[r²SCAN+U+rVV10 shifted to the HSE06 gap] monoclinic (H3O)Cr(H5O2)F5·2H2O (Pc, No. 7): refractive index along the b axis at 589 nm = 1.43, refractive index (589 nm, nearly ⊥ bc plane) = 1.45, refractive index (589 nm, 3° from c) = 1.46
[r²SCAN shifted to the HSE06 gap] BaCuO2 (Cmcm): refractive index na at 589 nm = 2.13, refractive index along the b axis at 589 nm = 1.96, n (E ∥ c, λ = 589 nm) = 2.18
[r²SCAN shifted to the HSE06 gap] monoclinic Na3BiHg2O6 (sodium bismuth mercury oxide) (C2/m, No. 12): refractive index (589 nm, 11° from c) = 2.20, refractive index for 589 nm light polarised at an angle of 11° to the a-axis = 2.30, refractive index along the b axis at 589 nm = 2.34
[r²SCAN+rVV10 shifted to the HSE06 gap] Sr4GeS5 (I4): refractive index for 589 nm light polarised normal to the c axis = 2.44, n (E ∥ c, λ = 589 nm) = 2.37
[r²SCAN shifted to the HSE06 gap] monoclinic Li4ZnReO6 (lithium zinc rhenium oxide) (C2, No. 5): refractive index along the b axis at 589 nm = 0.20, refractive index na at 589 nm = 1.27, refractive index n for 589 nm light polarised normal to (001) = 2.30
[r²SCAN shifted to the HSE06 gap] monoclinic Ca2AsPO7 (Cm, No. 8): refractive index (589 nm, 23° from c) = 1.64, refractive index for 589 nm light polarised at an angle of 34° to the a-axis = 1.67, refractive index along the b axis at 589 nm = 1.67
[r²SCAN+rVV10 shifted to the HSE06 gap] monoclinic Pb5SnBr12 (lead tin bromide) (C2/m, No. 12): refractive index n for 589 nm light polarised normal to (001) = 2.26, refractive index na at 589 nm = 2.35, refractive index along the b axis at 589 nm = 2.35
[r²SCAN+rVV10 shifted to the HSE06 gap] CsHfS3 (C2/c): refractive index for 589 nm light polarised at an angle of 5° to the a-axis = 2.24, refractive index along the b axis at 589 nm = 2.35, n (λ = 589 nm, E nearly ⊥ ab) = 2.49
[r²SCAN shifted to the HSE06 gap with spin–orbit coupling] tetragonal KAlPo2 (I4/mcm, No. 140): refractive index for 589 nm light polarised normal to the c axis = 3.21, n (E ∥ c, λ = 589 nm) = 3.87
[r²SCAN shifted to the HSE06 gap] orthorhombic Ba3Ca3Cr2N8 (barium calcium chromium nitride) (P2_12_12_1, No. 19): refractive index na at 589 nm = 2.69, refractive index along the b axis at 589 nm = 2.67, n (E ∥ c, λ = 589 nm) = 2.69
[r²SCAN shifted to the HSE06 gap] trigonal BaPdMoO6 (barium palladium molybdenum oxide) (P312, No. 149): refractive index for 589 nm light polarised normal to the c axis = 2.59, n (E ∥ c, λ = 589 nm) = 2.26
[r²SCAN+U shifted to the HSE06 gap] trigonal RbSrUCl6 (rubidium strontium uranium chloride) (P-31c, No. 163): refractive index for 589 nm light polarised normal to the c axis = 1.66, n (E ∥ c, λ = 589 nm) = 1.63